Computed values

intermediate in the aqueous cleavage of the Si-Cl bond of Si(SiH3)3-Cl (a cluster model of silicon after a halogen's etch) by OH⁻, 4 further explicit waters, etchant at 1 mol/L, associative path; at this point: adduct
functional: B3LYP-D4/C-PCM
Si(central)–Cl(leaving) bond length: 2.690 Å
Si–O distance to the incoming group: 1.831 Å
entering group–reaction centre–leaving group bond angle: 178 °

decomposition of ScI$_2$* to ScI* and I* on the Sc/Si-terminated (010) surface of ScSi indexed with c < a < b
functional: RPBE//rev-vdW-DF2
forward barrier E$_a$,fwd, referenced to the adsorbed reactant: 0.92 eV

outward N diffusion at stepped Rh(211), N_sub → N_ads between lowest-energy sites, starting depth ≤ 2.15 Å, weakest-bound of 7 adatoms per cell (9.9 nm⁻²), the rest coadsorbed
functional: rev-vdW-DF2
remark: not checked against measurements; a whole plane shifted sideways, so it may depend on the slab's size
ZPE-uncorrected overall barrier: 0.75 eV
zero-point energy correction to the barrier: -0.03 eV
rate prefactor ν at 300 °C: 8.9e+12 s⁻¹

clean Ta(110), ordered monolayer of the amine C18H39N (R-NH2 → RNH2*, R = octadecyl), packing density 3.72 molecules/nm², 2 per supercell
functional: optB88-vdW on rev-vdW-DF2 geometries
remark: not checked against measurements
ΔE$_{rxn}$ per molecule (vs uncoated surface + gas, negative if favourable): -3.15 eV

ZnSe, As substituting for Se (As$_\text{Se}$), net spin moment: 1 μB for charge 0, 0 μB for charge -1
functional: r2SCAN meta-GGA
remark: such barriers missed their lab check, and real ones can be far lower
classical thermal barrier for electron capture from the 1D configuration-coordinate model, starting charge state 0: 1.04 eV

N vacancy with added H and F near the interface of Si3N4 on the polar faces of GaN, depth 1.2 Å in a-Si$_3$N$_4$ from interface 1 with the Ga face (0001) of GaN
functional: TASK
remark: one site in one model; a metastable level in HSE06; the same calculation in HSE06 missed its lab check
energy of the 0/-1 transition level relative to the valence-band edge of GaN: 2.19 eV

InP in P6$_3$mc, wurtzite phase, under pure shear stress on the (0001) plane in the [2$\bar{1}$$\bar{1}$0] direction
functional: r2SCAN meta-GGA
smallest indium–phosphorus separation at maximum stress between atoms that were neighbours at zero strain: 2.53 Å
max. In-P interatomic distance at max. stress (zero-strain neighbor list): 2.64 Å

O-substituted 4H-SiC (P63mc, 2.78% of Si atoms replaced, dopant density 1.3×10²¹ cm⁻³), ordered neutral dopants, h site next to 4 C, undoped-host r2SCAN lattice, site symmetry Cs, no SOC
functional: LAK on r2SCAN geometries
remark: not checked against measurements; another form is close in energy, and other methods may prefer it
electron–dopant coupling strength (RMS matrix element × cell volume, Δk = 0.79 Å⁻¹, 0.40 eV from the CB edge): 58 eV Å³

Ga$_2$O$_3$ with an amorphous structure, Ga atom (bonded to 5 O; 3.60 Å from the defect) at an O vacancy (charge 0; the missing O was bonded to 3 Ga; nearest metals Ga at 1.6 Å, Ga at 1.7 Å, Ga at 1.8 Å, Ga at 3.2 Å and Ga at 3.4 Å)
functional: LAK on r2SCAN geometries
remark: such values missed their lab check; a learned potential made the glass
⁷¹Ga quadrupole coupling C_Q (eQV_zz/h): -13.2 MHz

ferroelectric orthorhombic HfO$_2$, C-vacancy pair (C$_\text{O}$–V$_\text{O}$), charge +3, spin 1/2, on the O site with 3 Hf at a mean 2.10 Å and the O site with 4 Hf at a mean 2.18 Å, about C1 symmetry, nucleus: Hf with 5 O at 2.05 to 2.13 Å and 1 C at 2.20 Å, 2.2 Å from the atom with the most spin
functional: r2SCAN on HSE06 geometries
remark: the electron may be partly the host's own; the isotropic part lacks core polarization
isotropic hyperfine coupling constant of ¹⁷⁷Hf: 42.2 MHz
axial part (A∥ − A$_{iso}$)/2 of the ¹⁷⁷Hf hyperfine tensor: 6.46 MHz

substrate-free Hf$_{0.5}$Zr$_{0.5}$O$_2$ film 6 cation layers thick, cut parallel to the ($\bar{1}$11) plane of the monoclinic P21/c crystal, Hf and Zr in alternate planes, 2×1 cell, bare, doped with 2 Y for Hf and 1 O vacancy per 88 Å² cell, dopants in the second cation layer
functional: one-shot HSE06 on r2SCAN+rVV10 orbitals and geometries
remark: not checked against measurements; includes a move of the O vacancy to the surface; the k-mesh can miss a band edge
ionization energy of the surface near the dopants: 7.25 eV
ionization potential on the side away from the dopants: 7.58 eV
electron affinity χ on the dopant side: 2.08 eV
depth of the conduction band minimum below the vacuum level of the far face: 2.41 eV
calculated bandgap energy (counting any surface states): 5.2 eV

a-InZnO (In:Zn = 1:2), Zn atom (bonded to 4 O at 1.94 to 2.05 Å) (the higher in coupling of 2 such), defect-free quenched configuration #5
functional: LAK on r2SCAN geometries
remark: such values missed their lab check; a learned potential made the glass
nuclear quadrupole coupling constant C_Q of ⁶⁷Zn: -12.1 MHz

c-BN, O-S pair (O$_\text{N}$–S$_\text{N}$), charge +1, spin 1/2, about Cs symmetry, nucleus: B with 2 N at 1.47 Å and 1 S at 1.70 Å, with the most spin
functional: HSE06 hybrid DFT
remark: this charge is never the stable one; in a test radical the isotropic part was over 25% off the all-electron value
¹¹B Fermi contact term A$_{iso}$: 60.8 MHz
¹¹B anisotropic hyperfine constant b (A∥ = a + 2b): 38.3 MHz

cubic Y2O3 in Ia-3, N on O's site next to a vacancy of O, charge +2, spin 1/2, about C1 symmetry, nucleus: O with 4 Y at 2.22 to 2.42 Å, 4.16 Å from the atom with the most spin
functional: HSE06 hybrid DFT
smallest-magnitude principal value of the ¹⁷O hyperfine tensor: -1.27 MHz
¹⁷O A-tensor eigenvalue of intermediate magnitude: -1.34 MHz
largest-magnitude principal value of the ¹⁷O hyperfine tensor: -8.21 MHz
core-polarization contribution to the ¹⁷O isotropic hyperfine coupling constant: 1.90 MHz

the reaction Zr(CH3CH(CH2)CH3)CpCl2* → ZrCpCl2* + CH3CH(CH2)CH3* on Al-terminated D023-ZrAl3(110)
functional: optB88-vdW//rev-vdW-DF2
remark: this method puts whole depositions too far uphill
ΔE$_{rxn}$ (species adsorbed separately): -0.80 eV

HfZrO4 in Pc, C on O's site next to N on O's site, polar orthorhombic phase, Hf and Zr in alternate (001) planes, charge 0, spin 1/2, on the O site with 2 Hf and 2 Zr at a mean 2.19 Å and the O site with 2 Hf and 2 Zr at a mean 2.19 Å, about C1 symmetry, nucleus: Zr with 6 O at 2.01 to 2.77 Å, 1 N at 2.17 Å and 1 C at 2.20 Å, 2.2 Å from the atom with the most spin
functional: PBEsol on HSE06 geometries
remark: the isotropic part lacks core polarization
⁹¹Zr anisotropic hyperfine coupling constant b (A∥ = a + 2b): -0.67 MHz

amorphous In-Ga-Zn oxide (In:Ga:Zn = 2:3:1), O atom (bonded to 2 In, 1 Ga and 1 Zn; 3.06 Å from the defect) at an O vacancy with one H 2.9 Å away (charge -1; as H on metal; the missing O was bonded to 2 In and 2 Ga; the metals nearest to the vacant site are Zn at 0.9 Å, In at 2.2 Å, In at 2.4 Å, Ga at 2.6 Å and Zn at 3.4 Å)
functional: HSE06 on r2SCAN geometries
remark: such values missed their lab check; a learned potential made the glass; metals trap two of the electrons, and in HSE06 such forms are almost never as stable as charge +1
¹⁷O NMR quadrupolar coupling parameter C_Q: 2.92 MHz

hydrolysis of the Si–N bond in the silicon nitride cluster model SiF$_3$-NHSi(NH$_2$)$_3$ by water in aqueous solution, in neat water with 3 additional explicit waters, associative route
functional: ωB97M-V/C-PCM//B3LYP-D4
remark: this method missed its lab check
ΔG of the product complex vs. separated reactants (25 °C): -41.2 kJ mol⁻¹

IrAl$_3$ in P6$_3$/mmc, Na$_3$As-type, (11$\bar{2}$0)[1$\bar{1}$00] shear, other stress components relaxed
functional: RPBE
remark: the same calculation in r2SCAN missed its lab check; the crystal gives way abruptly
ideal shear strength (first maximum of the true stress): 5.49 GPa

O monovacancy near the interface of ZnO(11$\bar{2}$0) capped with amorphous Al$_2$O$_3$, distance to interface 2 = 2.3 Å, in a-Al$_2$O$_3$, Al coordination number 3
functional: HSE06 hybrid DFT
remark: one site in one model
total spin magnetic moment (q = +1): 1 Bohr magnetons
minimum Al–Al distance across the vacancy (q = +1): 3.31 Å
max. Hirshfeld spin per atom (Al, q = +1): 0.34 Bohr magnetons

amorphous-phase Zn$_2$SiO$_4$, reaction Si-O + H2 → Si-H + H-O of one molecule with one Si-O bond, for one 1.6 Å Si–O bond chosen for a low-energy transition state, attacked Si bonded to 4 O, leaving O bonded to 1 Si and 1 Zn with a bond angle of 109°
functional: r2SCAN+rVV10
remark: not checked against measurements; a learned potential made the glass; the search is unsure in glasses with a metal
pre-reactive complex energy relative to the separated reactants (free molecule and empty glass): -0.03 eV

reaction Co(Me-amd)2* → Co(CH3NC(CH3)NCH2)(Me-amd)* + H* on Co/Si-terminated CoSi(100) precovered with 6.4 Cl per nm², 1.56 nm² cell, Me-amd: N,N'-dimethylacetamidinate
functional: RPBE//rev-vdW-DF2
remark: the barrier may be far too high, as the path may not begin at the reactant's lowest pose; the surface itself rearranges; the layer rearranges into a higher form than its reference, and a lower one may exist; the barrier may be too low, as DFT didn't follow the whole path; the reactant is unbound in this method, so this means little
forward barrier E$_a$,fwd, referenced to the adsorbed reactant: 1.08 eV

P migration along a Σ3 [1$\bar{1}$0](112) symmetric tilt boundary of bcc-Mo
functional: RPBE
remark: the same calculation in r2SCAN missed its lab check
excess energy of P on a substitutional site over the most favorable P configuration there: 0.00 eV
relative energy of the substitutional P–vacancy pair on Mo sites, referenced to the most stable P state there: 2.14 eV
energy difference between the P interstitial or interstitialcy and the most stable state of P there: 1.74 eV

a Si dangling bond (backed by two Si and one O) near the interface of HfSiO4 on Si(001), 0.7 Å into the Si from interface 1, the upper (001) face of Si against HfSiO4, total charge 0, reaction: Si-H + H′2 → Si-H′ + HH′
functional: HISS
remark: one path at one site in one model; the same calculation in HSE06 missed its lab check
energy of the reaction's starting structure, taking the isolated uncharged passivated site plus H$_2$ in vacuum as zero: 0.23 eV
energy of the transition state with respect to a lone neutral passivated site and a free H$_2$ molecule: 2.47 eV

CHOH(ads) on NiAl(100) with Al termination
functional: rev-vdW-DF2
net charge of the adsorbed species by Bader analysis: -1.57 e
adsorbate-induced work function change, one adsorbate per 1.0 nm²: -0.28 eV
upper end of the adsorbate's harmonic vibrational spectrum: 3454 cm^-1

a-InGaZnO (In:Ga:Zn = 3:2:1), Zn atom (bonded to 5 O at 1.96 to 2.27 Å), defect-free quenched configuration #3
functional: r2SCAN with semicore states
remark: such values missed their lab check; a learned potential made the glass
nuclear quadrupole coupling constant C_Q of ⁶⁷Zn: -20.4 MHz

ZrSiO$_4$ in I4$_1$/amd, Zr vacancy (V$_\text{Zr}$), net spin moment: 0 μB for charge 0, 1 μB for charge -1, metastable defect configuration for charge -1
functional: HSE06 + one-dimensional multiphonon theory
remark: a lower electronic state was found; one charge is never the lowest (negative U); the carrier changes its orbital on the way; near or past the s-wave limit, so it only shows fast capture; such values missed their lab check badly, and real capture can be far faster
hole-capture cross section of the -1 charge state at 300 K, direct multiphonon process: 3.1e-13 cm²
hole-capture cross section of the -1 charge state at 150 K, direct multiphonon process: 6.6e-13 cm²
hole-capture cross section of the -1 charge state at 450 K, direct multiphonon process: 1.9e-13 cm²
direct multiphonon hole capture coefficient at 300 K for the defect in charge state -1: 1.9e-06 cm³/s
local Arrhenius activation energy of the cross-section for capturing a hole at charge -1, near 300 K: -0.03 eV

4H-polytype SiC(0001) with a full layer of H, one on each top Si atom, recoil ejection of SiH from the surface, kick 25° from the outward normal at a random open azimuth to the group SiH as a whole, which has 3 Si-C bonds to the surface and whose Si lies 1.49 Å below the highest atom, 0.98 nm² cell at 0 K
functional: RPBE on r2SCAN geometries
remark: not checked against measurements
rigid separation energy of neutral SiH from the surface (no atoms relaxed): 9.41 eV

diamond (C), Zr at a substitutional site (Zr$_\text{C}$), charge -1, spin 1/2, about D2d symmetry, nucleus: Zr with 12 C at 1.93 to 2.60 Å, part of the defect and with the most spin
functional: DD-PBE0 on HSE06 geometries
∫(ρ↑ − ρ↓) dV over the atom's Voronoi cell: 0.469 electrons

hydroxylated wz-ZnO(0001) with 5.6 bridging OH per nm², reaction OH* + phenol → OPh* + H2O (surface group's replacement), slab model with a 1.08 nm² lateral cell
functional: rev-vdW-DF2//r2SCAN+rVV10
remark: not checked against measurements; no saddle was found; the barrier from the intact adsorbed state is unknown; the polar slab has an unscreened field; the product isn't quite the equation's
maximum uphill energy along the full pathway through desorption, from any state to any later one: 1.27 eV

Ni2Al3 in P-3m1, Ge migration by the vacancy mechanism, on Al's site, paired with a vacancy of Al
functional: r2SCAN meta-GGA
remark: not checked against measurements
vacancy–solute binding energy, positive for attraction: 0.25 eV

(0001) surface of β-Si$_3$N$_4$ covered with NH$_2$ (6.0 nm⁻²) and NH (6.0 nm⁻²), reaction N-H* + Ge(OEt)4 → N-Ge(OEt)3* + EtOH (first ligand exchange), simulation box cross-sectional area: 1.50 nm2
functional: r2SCAN+rVV10
TS bond length of the new H-O bond: 1.27 Å
TS bond length of the new Ge-N bond: 1.91 Å
TS bond length of the scissile N-H bond: 1.24 Å
TS bond length of the scissile Ge-O bond: 2.19 Å
lower bound on the magnitude of the TS imaginary frequency: 931 cm^-1